## Ca₂I₆Sn (space group C2/m)
rVV10 results
lowest ω_opt(Γ) (< 0 if imaginary): 25.58 cm^-1

## Ag₂FrKTe₂ (space group P3̄m1)
DFT-HSE06 results
calculated Eg^dir: 1.207 eV
harmonic average of the effective mass of holes over crystal directions: 0.213 m_e

## SW₂ (space group P4/nmm)
rev-vdW-DF2 results
lowest ω_opt(Γ) (< 0 if imaginary): 64.03 cm^-1

## Pd₅Tl (space group Cmmm)
DFT-HSE06 results
lowest ω_opt(Γ) (< 0 if imaginary): 96.93 cm^-1

## damiaoite (In₂Pt)
WC results
remark: doubtful
DOS within ~0.4 eV of EF: 0.357 states/eV per atom

## AgI₆InNaY (space group R3), biaxial ε∥ = -1%, (0001) plane
MN15 results
calculated Eg^dir: 4.806 eV

## V2CO (space group R3m)
revTPSS results
DOS within ~0.2 eV of EF: 0.709 states/eV per atom
mean carrier speed at the Fermi energy: 3.013 10⁵ m/s

## MgCd2S2Te (space group P3m1), at 6 GPa
DFT-PBEsol results
calculated band-gap energy: 0.15 eV

## Cu₄InLi (space group F4̄3m)
BEEF-vdW results
calculated band-gap energy: 0.00 eV

## LiSrZn (space group P4/nmm)
PET-OMat-S (machine-learned potential) results
bulk modulus B0: 21 GPa

## CHfNbSb (space group P6₃mc)
DFT-PBEsol results
remark: without LO-TO splitting
highest phonon wavenumber at q = 0 (without LO–TO splitting): 598 cm^-1

## AgMo₄RuW₂ (space group Pmmm)
DFT-r2SCAN results
theoretical density: 12.78 g cm⁻³
mean NN distance: 2.518 Å
lattice parameter a: 4.961 Å
b: 4.994 Å
cell parameter along the c axis: 5.039 Å
mean distance between the silver site and the 12 closest atoms: 2.810 Å

## L12 InPt₃ (space group Pm3̄m), under uniaxial strain of +1.5% in the [111] direction
SCAN+rVV10 results
DOS within ~0.2 eV of EF: 0.658 states/eV per atom
mean carrier speed at the Fermi energy: 4.164 10⁵ m/s
strain energy: 2.503 meV atom⁻¹
uniaxial normal stress (compression negative): 3.583 GPa

## GeO₄Zr (space group I4₁/amd), biaxial ε∥ = -0.5%, (001) plane
HSE06+BSE results
real part of the complex refractive index at 589 nm with excitonic effects: 2.102

## ZrNbGe2Sb2 (space group P4mm)
MS-PBEl results
average volume per atom: 19.9 A^3/atom

## Ge₂Pt (space group Fm3̄m), using the PtSn₂ cell parameters
DFT-HSE06 results
remark: without LO-TO splitting
highest phonon wavenumber at q = 0 (without LO–TO splitting): 83 cm^-1

## Bi₂Fr₂Ga₂O (space group C2/m)
r2SCANh results
average volume per atom: 33.5 A^3/atom

## BrCdCl₂K (space group P4/mmm)
MS2 results
average volume per atom: 29.4 A^3/atom

## MgCd2HgTe4 (space group I-42m)
HLE17 results
me*: 0.13 m_e

## B₃In₂P₅ (space group Imm2)
DFT (LDA) results
DOS within ~0.2 eV of EF: 0.082 states/eV per atom

## Au₄NiPt₃ (space group R3̄m)
MACE-MPA-0 (machine-learned potential) results
G_Hill: 43.61 GPa
polycrystalline Young's modulus (Hill): 121.1 GPa
elastic modulus C11: 268.0 GPa
elastic modulus C12: 159.1 GPa
elastic modulus C13: 135.6 GPa
elastic modulus C33: 240.2 GPa

## CrCuTe₄ (space group P2/m), biaxial ε∥ = -3%, (100) plane
r2SCAN+rVV10 results
average volume per atom: 25.1 A^3/atom

## NiSi (space group P4/nmm), using the PdSi cell parameters
DFT (LDA) results
DOS within ~0.2 eV of EF: 0.383 states/eV per atom
mean carrier speed at the Fermi energy: 5.167 10⁵ m/s

## Tl2PdHgCl6 (space group C2/m)
r2SCAN+SOC results
average volume per atom: 29.0 A^3/atom